The reaction O(surface) + 1/2 S2(g) → S(surface) + 1/2 O2(g) on rearranged form of bare β-Ga2O3(010), after replacing 10.2 O per nm² by S (1.37 nm² cell) was studied in HSE06//r2SCAN+rVV10 (remark: not checked against measurements; a rebuilt layer, which a real surface needn't reach), where its mean reaction energy (from zero up to this coverage) equals 1.09 eV.

C on S's site next to a vacancy of W in 2H-WS2 [P63/mmc] (2H polytype, at the measured lattice, charge 0, atom: W with 5 S at 2.26 to 2.39 Å, 2.5 Å from the defect) was studied in HSE06 ΔSCF on r2SCAN geometries (remark: such values missed their lab check, which had only other elements), where its core-level W 4f binding-energy shift (relative to the perfect crystal) equals -0.41 eV.

The reaction O-[C3H9Si]* + Mo(NtBu)2(NMe2)2 → O-Mo(NtBu)2(NMe2)* + [C3H9Si]NMe2 (Mo(NtBu)2(NMe2)2 = bis(tert-butylimido)bis(dimethylamido)molybdenum) at a full inhibitor layer of (dimethylamino)trimethylsilane (bound by SiMe3(NMe2) + H* → SiC3H9* + C2H7N; 2.7 per nm²) on non-crystalline Al₂O₃ with 7.2 surface OH groups per square nanometer (1.11 nm² cell) was studied in r2SCAN+rVV10 (remark: one patch of a glass that a learned potential made; the slab has a lower form), where its reacting Si-N distance at the transition state equals 2.36 Å, its reacting Mo-O distance at the transition state equals 2.67 Å, its reacting Si-O distance at the transition state equals 1.72 Å and its reacting Mo-N distance at the transition state equals 2.10 Å.

Within r2SCAN+rVV10, Ruddlesden-Popper-type Ba₃Hf₂O₇ ((001) film at +2% biaxial strain, space group I4/mmm) (remark: not checked against measurements; functionals give different space groups) is found to have a share of O in the valence band edge of 0.99, a share of Hf in the conduction band edge of 0.88 and a share of Ba in the conduction band edge of 0.08.

a shorted capacitor of tetragonal (P4mm) BaTiO3 (001) between Pd(001) electrodes (17 cation planes thick, ending in BaO, fcc Pd strained to fit the film, abrupt single-domain model) was studied in RPBE on r2SCAN+rVV10 geometries (remark: the same calculation in r2SCAN+rVV10 missed its lab check; includes any change in the interface's bonding), where its change in the electron barrier on polarization switching (pointing away from the electrode minus toward it) equals 0.26 eV.

near-interface oxygen vacancy in a-Al₂O₃/a-In₃GaZn₂O₈ (4.2 Å into the amorphous Al2O3 from interface 2, at a site bonded to 3 Al) was studied in HSE06 (remark: one site in one model; one charge is only metastable; not converged with the cell's size; an unsure charge correction; a lower structure may be missing; this method missed its lab check; includes rebonding), where its vertical level above valence band of amorphous In3GaZn2O8 (charge +1 to +2) equals 1.31 eV, its relaxation energy after the vertical transition (charge +1 to +2) equals 3.09 eV and its mass-weighted displacement ΔQ between the charge states (+2/+1) equals 14.8 amu^½ Å.

Al replacing B in hexagonal ZrB₂ [No. 191] (rich limits set by the pure elements or spontaneous vacancies, ignoring other compounds) was studied in r²SCAN (remark: not checked against measurements; may not be converged with the cell's size), where its solution energy (Zr-rich, Al from bulk Al) equals 1.76 eV and its solution energy (B-rich, Al from bulk Al) equals 3.36 eV.

an isolated pair of neutral Se and Sb atoms (lowest electronic state found, relative to the separate atoms) was studied in scalar-relativistic Hartree-Fock (remark: not checked against measurements), where its interaction energy (1.3 Å apart) equals 58.91 eV, its interaction energy (1.4 Å apart) equals 39.40 eV, its interaction energy (1.5 Å apart) equals 25.93 eV, its interaction energy (1.6 Å apart) equals 16.59 eV, its interaction energy (1.8 Å apart) equals 5.814 eV and its interaction energy (2 Å apart) equals 1.160 eV.

Within B2GP-PLYP-D3(BJ)//ωB97X-D3(BJ), the gas-phase dissociation SiMe(NC4H8) → Si(NC4H8) + CH3 (ligand: pyrrolidino) (remark: not checked against measurements) is found to have a bond dissociation energy at 0 K of 3.00 eV.

Within ωB97M-V/SMD//B3LYP-D4 with no outer waters, [Pd(NH₃)₃(OH)]⁺(aq) (square planar, singlet) is found to have an intrinsic atomic orbital charge on Pd of 0.88 e, a mean intrinsic atomic orbital charge per ammonia ligand of 0.26 e, an intrinsic atomic orbital charge on the hydroxide ligand of -0.67 e and an intrinsic atomic orbital charge on the most positive H of 0.371 e.

Within LDA on r2SCAN+rVV10 geometries, substitutional cerium at the Hf site in the 180° polarization domain wall lying on (100) in Pca2_1 HfO₂ (with the tetragonal pattern kept and the polar layers in register, charge 0, defect at (0, 0, 0) of the non-polar parent's cell, one defect per 51 Å² of wall, wall moving with oxygen staying in its cation tetrahedron) (remark: not checked against measurements; the fixed cell favours places midway through a step; depends on the cell's width) is found to have a barrier for the wall to step through the defect (easier direction) of 0.084 eV, a barrier for the wall to step through the defect (harder direction) of 0.087 eV, a highest overall climb for the wall to pass the defect (easier direction) of 0.422 eV and a highest overall climb for the wall to pass the defect (harder direction) of 0.425 eV.

a pair of neutral Br and Ru atoms in vacuum (lowest electronic state found, relative to the separate atoms) was studied in scalar-relativistic Hartree-Fock (remark: not checked against measurements), where its interaction energy (2.2 Å apart) equals -1.469 eV.

Within r2SCAN + T-matrix, F on C's site in C [Fd-3m] (neutral, 1 unpaired electron) (remark: not checked against measurements; leaves out scattering by the defect's spin or reorientation) is found to have a resonant phonon-scattering frequency of 9.3 THz.

Si(100)-(2×1), with one Cl on each dimer atom, after replacing 0.8 Cl per nm² by F (1.18 nm² cell) was studied in r2SCAN+rVV10, where its number of broken back bonds in the cell equals 0.0.

the gas-phase reaction Ru(chd)(CO)2 + Si(OH)3(Si(OH)3) → Ru(Si(OH)3)2(chd)(CO)2 (second reactant: a molecular model of an oxygen vacancy, which is an Si-Si bond; surface modeled: silica; chd: 1,3-cyclohexadiene) was studied in ωB97X-D3(BJ), where its Si-Si distance (broken bond, in the product) equals 2.98 Å, its Si-Si Mayer bond order (broken bond, in the product) equals 0.17, its Ru-Si distance (shorter new bond in the product) equals 2.40 Å, its Ru-Si Mayer bond order (shorter new bond in the product) equals 0.76, its Ru-Si distance (longer new bond in the product) equals 2.41 Å and its Ru-Si Mayer bond order (longer new bond in the product) equals 0.73.

A top Y atom (originally bonded to 8 F) carrying 3 acac (the surface has 3 F fewer) on YF₃ surface with (010) orientation (1.66 nm² cell) was studied in r2SCAN+rVV10 (remark: a state may be metastable), where its Bader charge of the Y atom equals 2.43 e, its total Bader charge of the ligands equals -2.27 e, its outward displacement of the Y atom equals 0.20 Å, its length of the Y atom's shortest bond to the surface equals 2.29 Å and its number of the Y atom's remaining bonds to the surface equals 6.

Within ωB97M-V//ωB97X-D3(BJ), the gas-phase dissociative electron attachment e⁻ + MoClI → MoI⁻ + Cl (remark: not checked against measurements) is found to have a thermochemical threshold energy at 0 K of 2.46 eV.

Within rev-vdW-DF2, HF* on mixed Ru/Si-terminated RuSi(110) (CsCl structure) is found to have a zero-point energy change on adsorption of 0.02 eV, a net Bader charge on the adsorbate of -0.08 e, a work function change on adsorption (one adsorbate per 0.97 nm²) of 0.67 eV and a highest harmonic wavenumber of the adsorbate of 3608 cm-1.

Interstitial H neighboring a Si monovacancy in quartz (SiO₂) [No. 154] (charge -2, spin 1/2, about C1 symmetry, nucleus: Si with 4 O at 1.58 to 1.64 Å, 3.71 Å from the atom with the most spin) was studied in r2SCAN on HSE06 geometries (remark: the isotropic part lacks core polarization), where its isotropic ²⁹Si hyperfine coupling a equals -14.7 MHz and its axial ²⁹Si hyperfine coupling b (A∥ = a + 2b) equals -1.78 MHz.

A Ga atom (bonded to 5 O; 3.58 Å from the defect) at interstitial H (charge -1; as a hydroxyl; nearest metals Ga at 2.4 Å, In at 2.6 Å, In at 2.7 Å, In at 3.2 Å and In at 3.2 Å) in amorphous indium gallium zinc oxide with an atomic ratio of In:Ga:Zn = 2:2:1 was studied in r²SCAN (remark: not checked against measurements; a learned potential made the glass; metals trap two of the electrons, and in HSE06 such forms are almost never as stable as charge +1; includes a lasting rearrangement of the glass; without the cell's charged background, about 0.2 eV higher per unit of positive charge; with the core hole its sign may differ), where its initial-state Ga 1s binding-energy shift (relative to its element's mean in the defect-free film) equals -0.17 eV and its initial-state Ga 1s binding-energy shift (relative to the same atom without the defect) equals -0.08 eV.

The reaction Zn(acac)2* → Zn vacancy + Zn(acac)2(g) at a top Zn atom (originally bonded to 4 Cl) on δ-ZnCl₂ cut to expose its (100) plane (1.82 nm² cell) was studied in ωB97M-V//r2SCAN+rVV10 (remark: not checked against measurements), where its desorption energy of the etch product equals 1.99 eV.

Within LC-ωPBE-D3(BJ)/SMD//B3LYP-D4, the aqueous cleavage of the Si-O bond of Si(OH)2-O in the ring Si(OH)2O(SiH2O) (a cluster model of strained SiO2) by acid hydrolysis with H3O⁺ (3 further explicit waters, etchant at 1 mol/L, associative path) (remark: this method missed its lab check; the change with temperature is unreliable; probably too high, as the hydronium must stay beside the bond) is found to have a log10 of the Eyring rate per bond in s⁻¹ (80 °C, 1 mol/L of etchant) of 3.5 and a log10 of the Eyring rate per bond in s⁻¹ (160 °C, 1 mol/L of etchant) of 3.5.

one Fe adatom on unsupported monolayer 1H-MoS₂ with both S sites of one vertical column occupied by O (where it lands) was studied in r2SCAN+rVV10, where its Bader charge of Fe equals 0.85 e, its Hirshfeld moment of Fe equals 2.71 μB, its net spin moment equals 2 μB, its shortest Fe-O distance equals 2.00 Å, its shortest Fe-S distance equals 2.15 Å and its shortest Fe-Mo distance equals 2.52 Å.

Within optB88-vdW//rev-vdW-DF2, CHNC(CH₃)NC* dissociation into CH₃CNCH* and CN* on Ir(111) (remark: not checked against measurements) is found to have a reaction energy (each species adsorbed separately) of 1.07 eV.

the gas-phase formation of MoO₂(CH₃)Cl and Al(CH₃)₂Cl from MoO₂Cl₂ and Al(CH₃)₃ via ligand exchange was studied in transition-state theory with Eckart tunneling on PW6B95-D3(BJ)//ωB97X-D3(BJ) (remark: not checked against measurements; overstated, as the saddle lies below the reactants), where its log10 of the rate constant in cm³ molecule⁻¹ s⁻¹ (100 °C, high-pressure limit) equals -10.1, its log10 of the rate constant in cm³ molecule⁻¹ s⁻¹ (200 °C, high-pressure limit) equals -11.1, its log10 of the rate constant in cm³ molecule⁻¹ s⁻¹ (300 °C, high-pressure limit) equals -11.7 and its log10 of the rate constant in cm³ molecule⁻¹ s⁻¹ (400 °C, high-pressure limit) equals -12.2.

Within rev-vdW-DF2, Al/Ir-terminated IrAl(110) with one Ir atom 0.3 Å below the surface replaced by Ge is found to have a height of Ge above the clean surface's top atoms of 0.10 Å, a displacement of Ge from the lattice site of 0.35 Å, a distance from Ge to the nearest Ir of 2.51 Å, a distance from Ge to the nearest Al of 2.88 Å, a Bader charge of Ge of 0.10 e and a largest displacement of a host atom of 0.52 Å.

orthorhombic Mg₂Au [No. 62] (r2SCAN structure, axes b < a < c) was studied in r2SCAN + spin-orbit coupling + Boltzmann transport with a constant mean free path (remark: the same calculation in r2SCAN missed its lab check; a component's sign depends on the scattering that is assumed), where its ordinary weak-field Hall coefficient at 295 K (negative if electron-like) (field along a) equals 0.756 ×10⁻¹⁰ m³/C, its ordinary weak-field Hall coefficient at 295 K (negative if electron-like) (field along b) equals -0.004 ×10⁻¹⁰ m³/C, its ordinary weak-field Hall coefficient at 295 K (negative if electron-like) (field along c) equals 1.61 ×10⁻¹⁰ m³/C and its ordinary weak-field Hall coefficient at 295 K (negative if electron-like) (averaged over directions) equals 0.788 ×10⁻¹⁰ m³/C.

Within r2SCAN+rVV10, In-doped wurtzite GaN with In on 33.3% of cation sites ((0001) film at +3% biaxial strain, one quasi-random Ga32In16N48 cell) (remark: not checked against measurements) is found to have a lattice constant a of 3.394 Å and a lattice constant c of 5.250 Å.

Within r2SCAN+rVV10, the reaction SiMe3(NEt2) → SiMe3* + NEt2* (SiMe3(NEt2) = (diethylamino)trimethylsilane) on clean W(110) (1.13 nm² cell) (remark: not checked against measurements) is found to have a reaction energy (from the separated reactants to the adsorbed products, with the surface annealed) of -2.54 eV.

Within LAK on r2SCAN geometries, a Zn atom (bonded to 5 O; 2.60 Å from the defect) at interstitial H (charge -1; as a hydroxyl; nearest metals Zn at 2.3 Å, Zn at 2.6 Å, Zn at 2.6 Å, Zn at 2.6 Å and Zn at 2.7 Å) in amorphous oxide of In and Zn in the atomic ratio 1:2 (remark: such values missed their lab check; a learned potential made the glass; it may ionize in a larger cell; metals trap two of the electrons, and in HSE06 such forms are almost never as stable as charge +1) is found to have a quadrupole coupling C_Q of ⁶⁷Zn of -20.5 MHz.

tetragonal NbAl₃ [No. 139] was studied in r²SCAN, where its mean Bader charge of Nb equals -0.70 e and its mean Bader charge of Al equals 0.23 e.

P42/nmc tetragonal HfO₂, La on 12.5% of cation sites, compensating O vacancies on 3.12% of O sites (clamped to the polar phase's (111) plane at 0% biaxial strain, in its own lowest orientation, one quasi-random Hf28La4O62 cell) was studied in r2SCAN+rVV10 (remark: the tetragonal cell is distorted, and is tetragonal only on average; nearer to cubic than to tetragonal), where its density equals 9.910 g/cm³ and its effective polar phonon frequency equals 241 cm-1.